Calculated properties

At the PET-OMat-S (machine-learned potential) level, FeRuRh₁₀ (C2/m, #12) (remark: not the ground state) shows a bulk modulus of 208 GPa. According to PET-OMat-S (machine-learned potential), MgTiAgIn (P4mm, #99) has a bulk modulus of 71 GPa. At the PET-OMat-S (machine-learned potential) level, MgNi₂Ga (P4/mmm, #123) shows a bulk modulus of 123 GPa. According to DFT (r2SCAN), A15 Mo₃Al has a bulk modulus of 237 GPa. At the SevenNet-0+D3(BJ) (machine-learned potential) level, Bi2Sb2S2TeSe3 (Cm) shows a bulk modulus of 37 GPa. At the PET-OMAD-S+D3(BJ) (machine-learned potential) level, CsKTe (P4/nmm, #129) shows a bulk modulus of 16 GPa. According to DFT (PBEsol), LuAuO (P4/nmm) has a bulk modulus of 103 GPa. At the PET-OMat-S (machine-learned potential) level, In₂Ga₂SbAs₃ (P3m1, #156) shows a bulk modulus of 49 GPa. At the DFT (PBEsol) level, CuNi₂Al₃ (P4/mmm, #123) shows a bulk modulus of 158 GPa. According to PET-MAD-S 1.6 (machine-learned potential), Cd₂AsP₃ (C2, #5) has a bulk modulus of 44 GPa. According to DFT (LDA), titanium orthosilicate (Cmmm, #65) has a bulk modulus of 276 GPa. At the MACE-MPA-0 (machine-learned potential) level, Y4LiZn (P4/mmm) shows a bulk modulus of 35 GPa.